{"compound": "AlTi2O5", "space_group": "Cmcm", "method": "r2SCAN+U", "bulk over shear modulus": 2.41, "longitudinal sound speed [km/s]": 8.99, "transverse sound speed [km/s]": 4.65, "mean sound speed [km/s]": 5.20, "Debye temperature [K]": 698, "minimum lattice thermal conductivity [W/(m K)]": 2.1}
{"compound": "Sr2Ir2Zn3Ga", "space_group": "Cm", "method": "DFT-r2SCAN", "remark": "metallic, and in good metals electrons carry most of the heat", "bulk over shear modulus": 2.24, "longitudinal sound speed [km/s]": 3.35, "transverse sound speed [km/s]": 1.77, "mean sound speed [km/s]": 1.98, "Debye temperature [K]": 213, "minimum lattice thermal conductivity [W/(m K)]": 0.50}
{"compound": "YRuSn", "space_group": "P4/nmm", "method": "DFT-r2SCAN", "remark": "metallic, and in good metals electrons carry most of the heat", "bulk over shear modulus": 2.15, "longitudinal sound speed [km/s]": 4.39, "transverse sound speed [km/s]": 2.35, "mean sound speed [km/s]": 2.62, "Debye temperature [K]": 276, "minimum lattice thermal conductivity [W/(m K)]": 0.63}
{"compound": "YAgW2O8", "space_group": "P-1", "method": "DFT-r2SCAN", "bulk over shear modulus": 2.24, "longitudinal sound speed [km/s]": 4.45, "transverse sound speed [km/s]": 2.35, "mean sound speed [km/s]": 2.63, "Debye temperature [K]": 334, "minimum lattice thermal conductivity [W/(m K)]": 0.93}